DFT results

The Nb_{Hf}–Sc_{Hf} pair in monoclinic hafnium(IV) oxide (charge -1, spin 1/2, about C1 symmetry, nucleus: Nb with 7 O at 1.96 to 2.28 Å, part of the defect and with the most spin) was studied in PBEsol on HSE06 geometries (remark: transition-metal guests' couplings missed their lab check; the orbital term is left out, and may be large), where its axial ⁹³Nb hyperfine coupling b (A∥ = a + 2b) equals 101 MHz.